| Formula | Space group | System | Theory | CBM depth below vacuum [eV] |
|---|---|---|---|---|
| HgTlCl(100) surface | P4/nmm, no. 129 | 8.7 Å film | WC | 3.73 |